Computed values

clean surface of InGaZnO4 in the amorphous phase, surface In atom (bonded to 4 O, and to F of the adsorbate; 4.1 Å below the adsorbate-free surface's top heavy atom) beside reacted HF (split into F (on In and Zn) and H (on O)), adsorbed at a surface density of 0.86 × 10¹⁴ per cm²
functional: r2SCAN on r2SCAN+rVV10 geometries
remark: one small patch, and a learned potential made the glass; other products may be lower
Bader effective charge of indium in the ground state: 1.97 e
Q_Bader of In (final state, incl. core-hole charge): 2.37 e

bixbyite In2O3, N_O–V_O complex, charge state +1
functional: DFT-r2SCAN
In QTAIM charge (single atom, 1.8 Å from the defect centre, lower-valued of 2 site types there): 1.73 e
Bader charge of one In atom 1.8 Å from the defect center (higher value of the 2 types at that distance): 1.79 e
2-atom average of the O net atomic charge (Bader) at 2.8 Å from the defect center: -1.28 e
net atomic charge from Bader analysis for one In atom 3.0 Å from the center of the defect: 1.88 e
net atomic charge from Bader analysis for one O atom 3.0 Å from the center of the defect: -1.29 e
2-atom average of the O net atomic charge (Bader) at 3.1 Å from the defect center: -1.28 e